LuHf2Pt3Sn2Bi (Cmc21), (110) surface by r2SCAN -> electron work function 4.4 eV